Calculated properties

## gas-phase reaction Mo(cyclo[CH2CHCHCHCHCHCH])(CO)2 + Si(NH2)4 → MoH(cyclo[CH2CHCHCHCHCHCH])(NHSi(NH2)3)(CO)2, second reactant: a molecular model of an amino group; surface modeled: silicon nitride
PBE0-D3(BJ)//ωB97X-D3(BJ) results
remark: not checked against measurements
ΔHr(T = 298 K): -22.7 kJ mol⁻¹

## the gas-phase reaction Hf(OtBu)4 + HF → HfF(OtBu)3 + tBuOH
ωB97M-V//PBE0-D3(BJ) results
remark: not checked against measurements
298 K reaction enthalpy: -43.0 kJ mol⁻¹
Gibbs free energy of reaction at 298 K and 1 bar: -43 kJ mol⁻¹
Gibbs free energy of reaction at 500 K and 1 bar: -46 kJ mol⁻¹
Gibbs free energy of reaction at 700 K and 1 bar: -49 kJ mol⁻¹

## the gas-phase reaction CH2CHCHCHCCH → CHCCHCHCCH + H2
RPBE//PBE0-D3(BJ) results
remark: not checked against measurements
ΔHr(T = 298 K): 168.8 kJ mol⁻¹

## the gas-phase reaction Zr(iBu)4 → ZrH(iBu)3 + Me2C=CH2
ωB97M-V//PBE0-D3(BJ) results
remark: not checked against measurements
298 K reaction enthalpy: 103.0 kJ mol⁻¹
Gibbs free energy of reaction at 298 K and 1 bar: 54 kJ mol⁻¹
Gibbs free energy of reaction at 500 K and 1 bar: 17 kJ mol⁻¹
Gibbs free energy of reaction at 700 K and 1 bar: -21 kJ mol⁻¹

## the gas-phase oxidative addition Ir(C2H4)(acac) + H2 → IrH2(C2H4)(acac), acac: acetylacetonate
r2SCAN-D4//ωB97X-D3(BJ) results
remark: the same calculation in ωB97M-V missed its lab check on transition metals' reaction enthalpies
ΔHr(T = 298 K): -185.0 kJ mol⁻¹

## gas-phase reaction Al(C2H5)2Cl → Al(C2H5)Cl + C2H5
ωB97M-V//PBE0-D3(BJ) results
remark: not checked against measurements
ΔHr(T = 298 K): 328.6 kJ mol⁻¹

## formation of CuHCl₂ from CuCl and HCl by gas-phase oxidative addition
r2SCAN-D4//ωB97X-D3(BJ) results
remark: the same calculation in ωB97M-V missed its lab check on transition metals' reaction enthalpies; a species has a lower, rearranged form; a species is a high-lying triplet, not what would really form
ΔHr(T = 298 K): 88.3 kJ mol⁻¹

## homogeneous gas-phase silylation step Nb(CH₃O)₅ + Si₂H₆ → Nb(CH₃O)₄(SiH₃) + SiH₃OCH₃
PBE0-D3(BJ)//ωB97X-D3(BJ) results
remark: not checked against measurements
ΔHr(T = 298 K): 27.9 kJ mol⁻¹

## gas-phase reaction AlEt2Cl + HF → AlEt2F + HCl
PBE0-D3(BJ) results
298 K reaction enthalpy: -13.8 kJ mol⁻¹
ΔS_rxn at 298 K and 1 bar: 8 J/(mol K)

## gas-phase reaction B(OMe)3 + H2S → B(OMe)2(SH) + MeOH
ωB97M(2)//PBE0-D3(BJ) results
remark: not checked against measurements
298 K reaction enthalpy: 68.2 kJ mol⁻¹

## the gas-phase reaction RuO4 + cyclo[NHSiH2NHSiH2] → RuO3(cyclo[NSiH2NHSiH2])(OH), second reactant: a molecular model of a silazane ring of two Si; surface modeled: silicon nitride
r2SCAN-D4//ωB97X-D3(BJ) results
remark: not checked against measurements; a structure keeps a stray imaginary mode; a species has a lower, rearranged form
ΔHr(T = 298 K): 85.8 kJ mol⁻¹

## gas-phase protolysis Ni(CH2CHCH2)Cp + N2H4 → Ni(NH2NH)Cp + CH3CHCH2
r2SCAN-D4//ωB97X-D3(BJ) results
remark: the same calculation in ωB97M-V missed its lab check on transition metals' reaction enthalpies
ΔHr(T = 298 K): 36.5 kJ mol⁻¹